Calculated properties

Compound, Space group, System, Functional, Remark, Result
RuPt2, #139, -, PET-OMAD-S (machine-learned potential), -, cell volume per atom 14.7 A^3/atom
PbCd3Se3S, #8, -, r2SCAN, -, direction-averaged optical dielectric constant 6.424; zero-frequency electronic refractive index (directional average) 2.535
CdY2Ag, #123, -, SG4, -, frequency of the lowest Γ-point optical mode (negative values denote imaginary frequencies) 79.23 1/cm
Tl4CuAg3S4, #121, -, rVV10, doubtful: the cell and its end members may not have kept one structure, ΔH_mix relative to TlCuS (P4/nmm) and TlAgS (P4/nmm) 14.78 meV per atom
La2Al3C, #44, -, PET-OMAD-S (machine-learned potential), without LO-TO splitting, ω_max(Γ) 625 1/cm
Ba2LaFeO6, #225, -, GW (G0W0 from r2SCAN), not the ground state, theoretical band-gap energy 2.19 eV
CsK2InCl6, R3, -1% biaxial strain in the (0001) plane, PBEsol, -, frequency of the lowest Γ-point optical mode (negative values denote imaginary frequencies) 40.04 1/cm; direction-averaged optical dielectric constant 2.571; zero-frequency electronic refractive index (directional average) 1.604; n_e − n_o -0.002
Al4PAs2Sb, #121, -, GFN1-xTB (tight binding), -, Voigt–Reuss–Hill shear modulus 28.86 GPa; VRH Young's modulus 76.13 GPa; elastic constant C11 94.17 GPa; elastic constant C12 57.51 GPa; elastic constant C13 58.68 GPa; elastic constant C33 93.05 GPa